Calculated properties

zinc-blende GaP (F-43m), Cd on Ga's site next to a vacancy of P, charge +1, spin 1/2, about Cs symmetry, nucleus: Ga with 3 P at 2.32 Å, with the most spin, mean of 2 alike by r2SCAN on HSE06 geometries (remark: this charge is never the stable one; the isotropic part lacks core polarization; in a test radical the isotropic part was over 25% off the all-electron value) → isotropic ⁶⁹Ga hyperfine coupling a 90.4 MHz, axial ⁶⁹Ga hyperfine coupling b (A∥ = a + 2b) 34.7 MHz
C on O's site near the interface of amorphous SiO2 on β-Ga2O3(-201), interface 1, 3.2 Å deep in β-Ga2O3 by HISS (remark: one site in one model; a metastable level in HSE06; the same calculation in HSE06 missed its lab check) → transition level above valence band of β-Ga2O3 (+1/0) 3.12 eV, transition level above valence band of β-Ga2O3 (0/-1) 3.40 eV, transition level above valence band of β-Ga2O3 (-1/-2) 2.88 eV
loss of I from SiH2I2* giving SiH2I* + I* on Si-terminated MnP-type RhSi(011), axes b < a < c, pre-dosed with 12.6 Si per nm², 1.58 nm² of surface per periodic cell by optB88-vdW//rev-vdW-DF2 (remark: the same calculation in rev-vdW-DF2 missed its lab check on clean surfaces' barriers; the search may have missed a lower arrangement of the layer) → activation barrier from the adsorbed reactant 0.30 eV, reverse activation barrier from the separately adsorbed products 1.27 eV, energy of the transition state relative to the gas-phase reactant -0.45 eV
unsupported 6-cation-layer (111) slab cleaved from ferroelectric o-HfO2 (Pca21), P ∥ c, 1×2 supercell of area 90 Å², 2 OH⁻/H⁺ adsorbate pairs on the +/− polar faces, 2 Y on Hf sites plus 1 V_O, dopants in the first cation layer at the − face by r2SCAN+rVV10 (remark: this method missed its lab check) → segregation energy from the film's middle (negative if favorable) -1.342 eV per Y
hafnium silicate (I41/amd, no. 141), V_Hf-Si_Hf pair, charge 0, spin 1, about C1 symmetry, nucleus: Si with 4 O at 1.59 to 1.67 Å, part of the defect, 3.97 Å from the atom with the most spin by r2SCAN on HSE06 geometries → net spin on the atom (in its Voronoi cell) 0.000 electrons
amorphous In-Ga mixed oxide with a molar In-to-Ga ratio of 1:2, O atom (of those within 4 Å) whose 1s level changes most at an O vacancy holding one H (charge +1) by LAK ΔSCF on r2SCAN geometries (remark: not checked against measurements; a learned potential made the glass; without the cell's charged background, about 0.2 eV higher per unit of positive charge; some sites aren't minima in HSE06; some sites include a lasting rearrangement of the glass) → core-level O 1s binding-energy shift (relative to its element's mean in the defect-free film, mean over 24 sites) 0.27 eV, core-level O 1s binding-energy shift (relative to its element's mean in the defect-free film, lowest of 24 sites) -1.05 eV, core-level O 1s binding-energy shift (relative to its element's mean in the defect-free film, highest of 24 sites) 1.08 eV, core-level O 1s binding-energy shift (relative to its element's mean in the defect-free film, mean over the 6 sites where it's bonded to 3 Ga) 0.49 eV, core-level O 1s binding-energy shift (relative to its element's mean in the defect-free film, mean over the 3 sites where it's bonded to 2 In and 1 Ga) -0.25 eV, core-level O 1s binding-energy shift (relative to its element's mean in the defect-free film, mean over the 3 sites where it's bonded to 2 In and 2 Ga) 0.25 eV
Cl-doped α-Ga2O3 (space group R-3c), 1.04% Cl on the O sublattice, 6.5×10²⁰ cm⁻³, neutral dopants in a periodic supercell, undoped r2SCAN lattice parameters, without SOC by DFT (r2SCAN) (remark: not checked against measurements) → Fermi level above the conduction band edge (undoped host with as many electrons in jellium) 0.885 eV
a-HfOF2, top Hf atom (originally bonded to 6 F) carrying 1 acac (the surface has 1 F fewer), simulation cell with a 1.39 nm² cross-section parallel to the surface by r2SCAN+rVV10 (remark: one site of one small amorphous model) → Bader charge of the Hf atom 2.88 e, total Bader charge of the ligands -0.55 e, outward displacement of the Hf atom 0.12 Å, length of the Hf atom's shortest bond to the surface 2.08 Å, number of the Hf atom's remaining bonds to the surface 5
thermal ALD of IrSi on Si-terminated IrSi(011) (axes b < a < c) from Ir(C2H4)2Cp, then SiHCl3, then H2, doses: 10 Pa for 2 s then 100 Pa for 10 s then 100 Pa for 10 s, with 5 s purges by a mean-field microkinetic model on rev-vdW-DF2 (worse than guessing on published processes) (remark: this model missed its lab check; growth from the precursor alone may be false; the model has no sink for the precursor's carbon, so any that stays limits growth; no growth of IrSi; that may be false, as this functional puts deposition too far uphill) → net Si growth per cycle (200 °C) 0.0076 atoms/nm²
the aqueous cleavage of the Zr-O bond of ZrF3-OSi(OH)3 (a cluster model of a silicate of Zr) by OH⁻, 3 further explicit waters, etchant at 1 mol/L, hydrolysis by PBE0-D3(BJ)/SMD//B3LYP-D4 (remark: this method missed its lab check; includes the metal's uptake of water; the metal may hold too few waters; forms with a further bridge, which can be much lower, were left out) → Gibbs energy of the reactant complex relative to the separated reactants (25 °C) -113.0 kJ/mol, Gibbs energy of the transition state relative to the separated reactants (Zr-O breaks, 25 °C) -73.0 kJ/mol, Gibbs energy of the product complex relative to the separated reactants (25 °C) -91.8 kJ/mol
single Co adatom on a coherently strained Cu bilayer on a substrate of Ir(111) by transition-state theory on RPBE with r2SCAN+rVV10's prefactor (remark: not checked against measurements; the added element's arrangement is assumed; the prefactor is assumed, and may be tenfold off) → rate per path of exchange with a surface atom (25 °C) 140000 s⁻¹, rate per path of exchange with a surface atom (100 °C) 4.5e+06 s⁻¹, rate per path of exchange with a surface atom (250 °C) 2.4e+08 s⁻¹, rate per path of exchange with a surface atom (400 °C) 2.1e+09 s⁻¹
a regular Si-O bond near the interface of Si4O5N2 on Si(001), 1.4 Å into the amorphous Si4O5N2 from interface 1, total charge 0, reaction: among the atoms of Si-O + H2, a step that breaks H-H and forms Si-H and O-H by RPBE + transition-state theory with a kT/h prefactor (remark: one path at one site in one model; a more direct path may be much lower; not checked against measurements) → log10 of the zero-point-corrected forward rate per second (at 125 °C) -24.4, log10 of the zero-point-corrected forward rate per second (at 400 °C) -8.9